First-principles data

Compound  System  Functional  Remark  Relative energy (polar Pca2_1 phase = 0) [meV per formula unit]
(Sc, P) co-doped monoclinic HfO2 (P21/c) with 6.25% Sc and 6.25% P on the cation sites  no applied stress, one SQS realization with cell contents Hf28Sc2P2O64  HSE06 on r2SCAN+rVV10 geometries  not checked against measurements  -88.2
O-deficient antipolar orthorhombic (Pbca) Hf0.75Zr0.25O2 with 6.25% of the O sites vacant, uncompensated  no applied stress, one SQS realization with cell contents Hf24Zr8O60  GGA-PBEsol  not checked against measurements  -18.4
tetragonal P42/nmc ZrO2 with La substituting 3.12% of the cation sites and H substituting 1.56% of the anion sites  no applied stress, one SQS realization with cell contents Zr31LaO63H  GGA-PBEsol  the same calculation in r2SCAN+rVV10 missed its lab check  29.3
HfO2 in the tetragonal P42/nmc phase with 6.25% aluminum and 3.12% tungsten substitution on the cation sublattice  no applied stress, one SQS realization with cell contents Hf29Al2WO64  LDA  the same calculation in r2SCAN+rVV10 missed its lab check; the tetragonal cell is distorted, and is tetragonal only on average  19.9
antipolar Pbca phase of Hf0.75Zr0.25O2 with Sc substituted on 12.5% of the cation sites and 3.12% of the O sites vacant for charge compensation  no applied stress, one SQS realization with cell contents Hf21Zr7Sc4O62  LDA  not checked against measurements  -4.5
antipolar orthorhombic (Pbca) ZrO2 with Mg on 6.25% of the cation sites and Ta on 12.5% of the cation sites  stress-free, one quasi-random Zr26Ta4Mg2O64 cell  LDA  not checked against measurements  -8.4
ZrO2 in the antipolar Pbca structure, dual-substituted on the cation sublattice with 3.12% Ba and 6.25% Ta  no applied stress, one SQS realization with cell contents Zr29Ta2BaO64  r2SCAN+rVV10  not checked against measurements  -15.3
(Al, V) co-doped monoclinic ZrO2 (P21/c) with 3.12% Al and 3.12% V on the cation sites  no applied stress, one SQS realization with cell contents Zr30AlVO64  r2SCAN+rVV10  not checked against measurements  -33.7
Hf0.5Zr0.5O2 in the antipolar Pbca structure, dual-substituted on the cation sublattice with 3.12% Mg and 6.25% Ta  no applied stress, one SQS realization with cell contents Zr15Hf14Ta2MgO64  HSE06 on r2SCAN+rVV10 geometries  not checked against measurements  -9.7
monoclinic (P21/c) Hf0.5Zr0.5O2 with Sr on 6.25% of the cation sites and Nb on 12.5% of the cation sites  stress-free, one quasi-random Hf13Zr13Nb4Sr2O64 cell  LDA  not checked against measurements  -54.1
Pr-doped tetragonal (P42/nmc) HfO2 with Pr on 6.25% of cation sites and compensating vacancies on 1.56% of O sites  no applied stress, one SQS realization with cell contents Hf30Pr2O63  r2SCAN+rVV10  this method missed its lab check; the tetragonal cell is distorted, and is tetragonal only on average  33.8
HfO2 in the monoclinic P21/c phase, anion-doped with S on 3.12% of anion sites  Hf32O62S2 supercell, cell shape and volume relaxed to zero stress  LDA  not checked against measurements  -55.7
HfO2:La,Si (P21/c monoclinic), La on 12.5% and Si on 6.25% of cation sites, compensating vacancies on 3.12% of O sites  no applied stress, one SQS realization with cell contents Hf26La4Si2O62  LDA  not checked against measurements; a more distorted form of the stress-free monoclinic phase is lower  15.4
HfO2 in the antipolar Pbca structure, dual-substituted on the cation sublattice with 6.25% Sc and 3.12% W  no applied stress, one SQS realization with cell contents Hf29Sc2WO64  LDA  not checked against measurements  -17.1
tetragonal P42/nmc ZrO2 with Sc substituting 6.25% of the cation sites and Cl substituting 3.12% of the anion sites  no applied stress, one SQS realization with cell contents Zr30Sc2O62Cl2  r2SCAN+rVV10  this method missed its lab check; the tetragonal cell is distorted, and is tetragonal only on average  31.9
antipolar HfO2 (Pbca, No. 61) with 3.12% C occupancy of the anion positions and 3.12% of the O positions unoccupied to compensate  Hf32C2O60 supercell, cell shape and volume relaxed to zero stress  HSE06 on r2SCAN+rVV10 geometries  not checked against measurements  -39.0